Calculated properties

PET-MAD-S 1.6 (machine-learned potential) run on As2Sb2TeSe2 (space group Pm) (remark: doubtful: it includes the strain energy of another functional's geometry) finished: energy of mixing from As2Sb2Te3 and As2Sb2Se3 in the R-3m structure = 10.71 meV/atom
PET-MAD-S 1.6 (machine-learned potential) run on As₄Sb₄TeSe₅ (space group P2/m) (remark: doubtful: it includes the strain energy of another functional's geometry) finished: energy of mixing from As2Sb2Te3 and As2Sb2Se3 in the R-3m structure = 16.50 meV/atom
rVV10 run on As₂Sb₂Te₂Se (space group P2₁/m) finished: energy of mixing from As2Sb2Te3 and As2Sb2Se3 in the R-3m structure = 13.73 meV/atom